Computed values

[HSE06] V2LuO6 (C2/m, no. 12): net spin moment = 0.00 Bohr magnetons per atom
[r²SCAN] Al3CuP2Se2 (P-4m2, no. 115): atomic volume = 21.1 Å3/atom
[r²SCAN+rVV10] Mg2Sb4SiI8 (P3m1, no. 156): atomic volume = 37.3 Å3/atom
[r²SCAN] h-BN-type zinc monoxide: r2SCAN high-frequency relative permittivity = 4.35 [measured: ZnO (P63mc): electronic permittivity 3.7]
[r²SCAN] Li6Zn4Si3O13 (P63), (10-10) surface: surface energy γ = 0.95 J m-2
[r²SCAN+rVV10] Hf8CsSb4Te8 (P-6m2, no. 187): compression modulus = 21 GPa
[r²SCAN] ordered Cs0.5Rb0.5SiTe2 (Fmm2, no. 42): atomic volume = 44.0 Å3/atom
[r²SCAN] GaGd (Cmcm, no. 63): E_form = -0.70 eV atom⁻¹
[r²SCAN] ZnBa2S3(013) slab (Pnma, no. 62): H2 adsorption energy ΔE_ads in the molecular state from r2SCAN = -0.09 eV
[r²SCAN] BiSc2O (P4/nmm, no. 129): atomic volume = 18.7 Å3/atom
[r²SCAN+rVV10] Cs2MgTiO4 (Pca21): net spin moment = 0.00 Bohr magnetons per atom
[r²SCAN+rVV10] SnSrSe2 (P4/mmm, no. 123): atomic volume = 28.8 Å3/atom
[r²SCAN+rVV10] Sc2TeI4 (Im-3m, no. 229): elastic shear modulus = 14 GPa, Young modulus = 34 GPa
[r²SCAN] Ti14Sc16CuN28 (P2/m, no. 10): atomic volume = 10.8 Å3/atom
[r²SCAN] Mo2Ba3O6N2 (R-3m, no. 166): compression modulus = 75 GPa
[r²SCAN] MnP-type nickel monogermanide, dilute S solute: ΔH_sol(S on Ge site) = 0.03 eV, solution energy of S on the Ge site at saturation = 0.76 eV, change in supercell volume on replacing one germanium atom with sulfur = -0.3 Å^3, Eb(S_Ge–vacancy) = 0.38 eV
[r²SCAN] KCs2 (P42/mnm, no. 136): atomic volume = 106.4 Å3/atom
[r²SCAN] MnNdGe (P4/nmm, no. 129): E_form = -0.69 eV atom⁻¹
[RPBE] FeMo12Si3(001) slab (Pmmm, no. 47): ΔE_O (RPBE) = -1.02 eV
[r²SCAN] Tm2O2Se (thulium oxide selenide) (P-3m1, no. 164) (remark: 4f levels left out): calculated electronic band gap = 2.55 eV
[r²SCAN+rVV10] KTl2In3Se6 (C2/m), neutral In vacancy: vacancy-induced change in total magnetic moment = 0.00 μ_B
[r²SCAN] La2S3 (lanthanum(III) sulfide) (Pnma, no. 62): E_form = -2.52 eV atom⁻¹ [measured: formation enthalpy -1184.1 kJ/mol (rhomb, 298 K)]
[r²SCAN+rVV10] SbB3Se6 (P-1, no. 2): net spin moment = 0.00 Bohr magnetons per atom
[r²SCAN] PdFeP (P-62m, no. 189): net spin moment = 0.00 Bohr magnetons per atom